First-principles data

Compound, System, Method, Remark, Result
an isolated pair of neutral Si and W atoms, "lowest electronic state found, classical scattering by the repulsive part of the potential, Si striking W at rest, by laboratory energy", scalar-relativistic r2SCAN, not checked against measurements, nuclear stopping cross section (at 115 eV) 104 eV Å²; nuclear stopping cross section (at 346 eV) 192 eV Å²; nuclear stopping cross section (at 1153 eV) 331 eV Å²; nuclear stopping cross section (at 3458 eV) 506 eV Å²
an isolated pair of neutral Mg and Fe atoms, "lowest electronic state found, classical scattering by the repulsive part of the potential, Fe striking Mg at rest, by laboratory energy", scalar-relativistic r2SCAN, not checked against measurements, nuclear stopping cross section (at 330 eV) 398 eV Å²; nuclear stopping cross section (at 989 eV) 681 eV Å²; nuclear stopping cross section (at 3298 eV) 1050 eV Å²; nuclear stopping cross section (at 9893 eV) 1440 eV Å²